First-principles data

CaPd₂F₁₁ (100) surface (I4/mcm), terminated by F over 2 F and Pd by DFT-r2SCAN (remark: The work function lies outside the usual range, so it may be wrong) => surface energy per unit area 0.23 J/m²
ordered In₀.₂Al₀.₈Sb (Imm2), Co replacing In (Co_In) by DFT-HSE06 (remark: further charges may be stable) => trap level E_t − E_v (1-/2-) 1.54 eV, trap depth E_c − E_t (1-/2-) 0.07 eV
ZnSn₃Sb₄ (R3m) by r2SCAN+rVV10 => theoretical fundamental gap including spin–orbit effects 0.00 eV
Pd₅ZnSe (P4/mmm), Pd/Zn site exchange, charge: 0 by DFT-r2SCAN => E_f (close antisite pair) 1.43 eV
rock-salt TiC (Fm3̄m), dilute Nb replacing Ti (Nb_Ti) by DFT-r2SCAN => solution enthalpy at the solid solubility limit -0.11 eV, ΔV on adding the solute 2.4 Å³ per solute atom
CuNb₂O₆ (Pbcn), neutral O monovacancy (V_O), under oxygen-rich conditions, 8d position at fractional coordinates 0.08, 0.09, 0.84 by DFT-r2SCAN => formation energy of the unrelaxed defect 4.78 eV
ScPtGa2 (Cmcm), (010) surface, ending in Sc over 2 Ga by DFT-r2SCAN => displacement of surface scandium atoms away from the middle of the slab -0.24 Å
clinopyroxene NaMnGe₂O₆ (111̄) surface, terminated by NaO over Ge, from the bulk band edges by r2SCAN+U => CBM depth below vacuum 5.01 eV
Cr₂IrB₂ (221) surface (Pnnm), terminated by Cr₂B₂ over Ir by DFT-r2SCAN => E_vac − E_F 4.75 eV
Ba₄BiO₆ (112̄0) surface (R3̄c), terminated by a half layer of Ba₂Bi₂ over 2 O by DFT-r2SCAN => displacement of surface bismuth atoms away from the middle of the slab -0.11 Å, displacement of surface barium atoms away from the middle of the slab 0.09 Å
cubic spinel Ge₃N₄, P replacing N (P_N) by DFT-HSE06 (remark: further charges may be stable) => trap level E_t − E_v (4+/0) 1.22 eV, trap depth E_c − E_t (4+/0) 2.22 eV
Ga₃Al₂P₃S₃ (Pmm2), O replacing P (O_P), 2g (0, 0.17, 0.24) by r2SCAN with HSE06 band edges (remark: further charges may be stable) => trap level E_t − E_v (1+/1-) 1.44 eV, trap depth E_c − E_t (1+/1-) 1.23 eV
Na2BeGeO4 (P21/c), (001) surface, ending in O over Be by DFT-r2SCAN => energy of occupied surface states above the valence band maximum 0.19 eV, half the trace of the surface stress tensor (tensile positive) 0.3 N/m
Sr₂NBr (101̄1) surface (R3̄m), terminated by a half layer of Br over Sr by DFT-r2SCAN => surface energy per unit area 0.61 J/m²
MnNiP (P6̄2m), neutral Mn monovacancy (V_Mn), μ_Mn at the Mn-rich limit by DFT-r2SCAN => formation energy 0.90 eV
ilmenite-type ZnGeO₃ (101̄1) surface, terminated by O over Ge by DFT-r2SCAN => displacement of surface oxygen atoms away from the middle of the slab 0.19 Å
LiYbO2 (I41/amd), (103) surface, ending in Li over O and O by DFT-r2SCAN => surface energy per unit area 1.04 J/m²
ScIr₃Si₇ (112̄3) surface (R3̄c), terminated by Sc over Si by DFT-r2SCAN => E_vac − E_F 4.02 eV
LiSbF6 (R-3), F vacancy by r2SCAN with HSE06 band edges => trap level E_t − E_v (1+/0) 4.54 eV, trap depth E_c − E_t (1+/0) 3.22 eV, trap level E_t − E_v (0/1-) 5.79 eV, trap depth E_c − E_t (0/1-) 1.97 eV
Cd₃Se₂S (Cc), interstitial H (Hᵢ) by r2SCAN+rVV10 with HSE06 band edges (remark: further charges may be stable) => trap level E_t − E_v (1+/1-) 1.66 eV, trap depth E_c − E_t (1+/1-) 0.03 eV
SrRu₀.₂₅V₀.₇₅O₃ (Pm3̄m), disordered solid solution by r2SCAN+U => cell volume per atom 11.6 Å³ per atom
chalcopyrite CdSiAs₂ (I4̄2d), native As interstitial (Asᵢ) by r2SCAN with HSE06 band edges => trap level E_t − E_v (1+/0) 0.83 eV, trap depth E_c − E_t (1+/0) 0.60 eV, trap level E_t − E_v (0/1-) 1.04 eV, trap depth E_c − E_t (0/1-) 0.39 eV
TlDySe₂ (R3̄m), Tl on the Se site (Tl_Se) by r2SCAN+rVV10 with HSE06 band edges (remark: further charges may be stable; 4f levels left out) => trap level E_t − E_v (3+/2+) 0.15 eV, trap depth E_c − E_t (3+/2+) 1.55 eV, trap level E_t − E_v (2+/1+) 0.30 eV, trap depth E_c − E_t (2+/1+) 1.40 eV, trap level E_t − E_v (1+/0) 0.46 eV, trap depth E_c − E_t (1+/0) 1.24 eV
CaLaGa₃S₇ (P2₁), Mg replacing Ga (Mg_Ga), at (0.51, 0.15, 0.76) on Wyckoff site 2a, growth optimized to form this defect by r2SCAN with HSE06 band edges => E_form at the VBM (q = +1) 1.33 eV, E_form at the VBM (q = 0) 1.40 eV, E_form at the VBM (q = -1) 2.27 eV